Computed values

Formula, Case, Method, Remark, Result
amorphous SiO2 with 1.4 free OH per nm², "ligand transfer O* + Hhfac → O-H* + hfac*, which hands hfac to a top Si atom (originally bonded to 4 O), 1.45 nm² cell", RPBE//r2SCAN+rVV10, "not checked against measurements; one patch of a glass that a learned potential made; the site is in a strained three-membered ring; the surface is metastable, as it has a lower form", adsorption energy of the unreacted molecule (negative = exothermic) 0.10 eV
H-passivated Si(001)-2×1, "reaction GeH3(g) + H* → GeH4(g) (abstraction by a radical) at a surface Si atom, 2.36 nm² cell", HSE06-D3(BJ)//r2SCAN+rVV10 with a CCSD(T) cluster correction, not checked against measurements, energy of adsorption of the unreacted species (exothermic taken as negative) -0.31 eV; net energy change from isolated reactants to isolated products -0.26 eV; pre-desorption reaction energy E_rxn (vs. separated reactants) -0.45 eV; energy required to desorb the gaseous product 0.19 eV